OH-terminated α-cristobalite SiO$_{2}$(101) with 4.9 single Si-OH groups per nm², band of the Si-O stretch of OH bonded to Ga and Si (one mode per cell) at the reacting site after the step O-SiMe3* + GaMe3 → O-GaMe2* + SiMe4 (earlier: SiMe3(NMe2) binds at O-H and loses NMe2 as HNMe2), cell area 1.6 nm² by rev-vdW-DF2 (remark: not checked against measurements; the product may have lower forms) => infrared band strength per cell for out-of-plane polarisation 45 km/mol